LaYSbSe (space group P2/m, monoclinic) / GGA-PBEsol / longitudinal wave speed cL in a polycrystal 4.340 km/s / transverse wave speed cT in a polycrystalline solid 2.434 km/s / Debye temperature from elastic constants 264.8 K
CoRu7 (space group Fm-3m, cubic) / PET-OMat-S (machine-learned potential) / longitudinal wave speed cL in a polycrystal 6.507 km/s / transverse wave speed cT in a polycrystalline solid 3.736 km/s / Debye temperature from elastic constants 519.6 K
LuTi2AlGa3 (space group Fmm2, orthorhombic) / GGA-PBEsol / longitudinal wave speed cL in a polycrystal 5.292 km/s / transverse wave speed cT in a polycrystalline solid 3.115 km/s / Debye temperature from elastic constants 400.2 K
AlAgCu4 (space group F-43m, cubic) / PET-OMAD-S (machine-learned potential) / longitudinal wave speed cL in a polycrystal 4.732 km/s / transverse wave speed cT in a polycrystalline solid 2.200 km/s / Debye temperature from elastic constants 313.6 K
V3In (space group Pm-3n, cubic) / MACE-MPA-0 (machine-learned potential) (remark: doubtful: the cell is unstable against strain in DFT) / longitudinal wave speed cL in a polycrystal 5.143 km/s / transverse wave speed cT in a polycrystalline solid 2.089 km/s / Debye temperature from elastic constants 283.8 K
SrSnV2O8 (space group P-3m1, trigonal) / GGA-PBEsol (remark: doubtful: two programs disagree under PBEsol) / longitudinal wave speed cL in a polycrystal 5.211 km/s
CaAlSi (space group Cmcm, orthorhombic) / GGA-PBEsol / longitudinal wave speed cL in a polycrystal 6.869 km/s / transverse wave speed cT in a polycrystalline solid 4.059 km/s / Debye temperature from elastic constants 490.5 K
Sc3CPb (space group Pm-3m) / PET-OMAD-S (machine-learned potential) / longitudinal wave speed cL in a polycrystal 5.610 km/s / transverse wave speed cT in a polycrystalline solid 3.499 km/s / Debye temperature from elastic constants 435.7 K
VRuBi (space group F-43m, cubic) / PET-MAD-S 1.6 (machine-learned potential) / longitudinal wave speed cL in a polycrystal 4.236 km/s / transverse wave speed cT in a polycrystalline solid 1.351 km/s / Debye temperature from elastic constants 170.6 K
Zr3Cu2AuGa3Sn3 (space group P-1, triclinic) / r²SCAN / longitudinal wave speed cL in a polycrystal 4.464 km/s / transverse wave speed cT in a polycrystalline solid 2.324 km/s / Debye temperature from elastic constants 293.6 K
MoV2 (space group Fd-3m, cubic) / PET-OMAD-S (machine-learned potential) / longitudinal wave speed cL in a polycrystal 6.168 km/s / transverse wave speed cT in a polycrystalline solid 2.908 km/s / Debye temperature from elastic constants 406.5 K
Mg4HfSnO8 (space group F-43m, cubic) / PET-OMat-S (machine-learned potential) / longitudinal wave speed cL in a polycrystal 6.566 km/s / transverse wave speed cT in a polycrystalline solid 3.353 km/s / Debye temperature from elastic constants 493.2 K
Rh4AlGaSi4 (space group C2/m, monoclinic) / GGA-PBEsol / longitudinal wave speed cL in a polycrystal 6.093 km/s / transverse wave speed cT in a polycrystalline solid 2.930 km/s / Debye temperature from elastic constants 403.0 K
HfPtSi (space group F-43m, cubic) / r²SCAN / longitudinal wave speed cL in a polycrystal 4.805 km/s / transverse wave speed cT in a polycrystalline solid 2.495 km/s / Debye temperature from elastic constants 314.0 K
BeMg2ZnTe4 (space group P-42m, tetragonal) / HSE / longitudinal wave speed cL in a polycrystal 3.989 km/s / transverse wave speed cT in a polycrystalline solid 2.112 km/s / Debye temperature from elastic constants 227.7 K
Sr4Mg2Sb3As (space group Cm) / GGA-PBEsol / longitudinal wave speed cL in a polycrystal 3.865 km/s / transverse wave speed cT in a polycrystalline solid 2.218 km/s / Debye temperature from elastic constants 231.2 K
Sn2Ge2RuP4 (space group P1, triclinic) / GGA-PBEsol / longitudinal wave speed cL in a polycrystal 5.647 km/s / transverse wave speed cT in a polycrystalline solid 3.286 km/s / Debye temperature from elastic constants 401.6 K
KRb3Pd2H4 (space group Amm2, orthorhombic) / GGA-PBEsol / longitudinal wave speed cL in a polycrystal 2.718 km/s / transverse wave speed cT in a polycrystalline solid 1.504 km/s / Debye temperature from elastic constants 177.5 K
SrPt4Ag (space group F-43m, cubic) / PET-MAD-S 1.6 (machine-learned potential) / longitudinal wave speed cL in a polycrystal 3.942 km/s / transverse wave speed cT in a polycrystalline solid 2.089 km/s / Debye temperature from elastic constants 262.8 K
FeCo3Sn8 (space group P422, tetragonal) / GGA-PBEsol / longitudinal wave speed cL in a polycrystal 4.756 km/s / transverse wave speed cT in a polycrystalline solid 2.677 km/s / Debye temperature from elastic constants 340.1 K
Zr5TaAl3C3 (space group Cm, monoclinic) / GGA-PBEsol / longitudinal wave speed cL in a polycrystal 6.447 km/s / transverse wave speed cT in a polycrystalline solid 3.869 km/s / Debye temperature from elastic constants 501.7 K
Ti6Ni4InGa (space group I4/mmm) / GGA-PBEsol / longitudinal wave speed cL in a polycrystal 5.563 km/s / transverse wave speed cT in a polycrystalline solid 2.688 km/s / Debye temperature from elastic constants 369.9 K
Ba2GaNbO6 (space group Fm-3m, cubic) / PET-MAD-S 1.6 (machine-learned potential) / longitudinal wave speed cL in a polycrystal 6.539 km/s / transverse wave speed cT in a polycrystalline solid 3.772 km/s / Debye temperature from elastic constants 528.4 K
GaAlB2As4 (space group Amm2) / DFT-LDA / longitudinal wave speed cL in a polycrystal 6.211 km/s / transverse wave speed cT in a polycrystalline solid 3.664 km/s / Debye temperature from elastic constants 465.1 K